Computed values

O2 adsorbed on diamond(111), with one H on each top C atom, coverage 1.14 per nm², intact / r2SCAN+rVV10 (remark: the gap nearly closes, so it's sensitive to the cell and method) / shortest non-bonded adsorbate O to surface H distance 2.85 Å / largest change in oxygen-oxygen bond length on adsorption 0.003 Å